Calculated properties

Q: What does DFT (LDA) give for the (10-10) surface plane of titanium molybdenum nitride TiMoN2 [No. 164] (slab thickness = 9.9 Å)?
A: The work function is 4.5 eV.

Task: estimate the DFT-PBEsol result for a neutral Ta vacancy in TaW2MoN4 [P3m1] (32-atom cell).
Answer: mean outward shift of the defect site's first shell of neighbours -0.240 Å and largest shift of a host atom 1.475 Å

Task: estimate the PET-OMAD-S (machine-learned potential) result for TaNbN2 [P-3m1].
Answer: volume 11 Å³ per atom

Task: estimate the DFT-r2SCAN result for Zr7HfC3N5 [No. 8].
Answer: formation energy -1.7 eV per atom

Task: estimate the DFT-PBEsol result for the AlIn2NSb2 (100) surface [No. 119] (slab thickness = 8.2 Å).
Answer: work function 4.3 eV

Q: What does PET-OMat-S+D3(BJ) (machine-learned potential) give for neutral Mg_Cd in ordered Mg0.5Cd0.25Zn0.25O [No. 8] (32-atom cell, chemical potentials of the pure elements)?
A: The formation energy is -3.5 eV.

Q: What does PET-OMAD-S+D3(BJ) (machine-learned potential) give for BiSbSe3 [No. 160]?
A: The volume is 26 Å³ per atom.

Task: estimate the WC result for the (100) surface of C54 TiSi2 [Fddd] (3.6 Å film).
Answer: density of states within about 0.2 eV of the Fermi level 0.638 states/eV per atom

Q: What does rev-vdW-DF2 give for a two-dimensional crystal of PtSn2S2Se4 [No. 8] (2L)?
A: The calculated band gap is 0.8 eV.

Task: estimate the DFT (LDA) result for the B20 MnGe (001) surface (slab thickness = 7.0 Å).
Answer: work function 4.6 eV

Task: estimate the DFT-PBE result for the scandium aluminum indium nitride Sc4AlInN6 [No. 65].
Answer: shear modulus (Hill average) 136.6 GPa, Young's modulus (Hill average) 331.8 GPa and highest zone-centre vibration of the computed cell 602.0 cm⁻¹

Q: What does DFT-PBE give for the SiSe2 (110) surface [No. 122] (slab thickness = 10.0 Å)?
A: The mean distance to the nearest neighbour is 2.247 Å, the distance between the film's outermost nuclei is 10.45 Å and the shortest distance between two atoms is 2.094 Å.